Task: estimate the PET-OMat-S (machine-learned potential) result for TaNiGe (P63mc).
Answer: bulk elastic modulus 177 GPa